Calculated properties

GeSi5N8 (Pm) by GGA-PBE => N–neighbour distance averaged over the 3 closest atoms 1.765 angstrom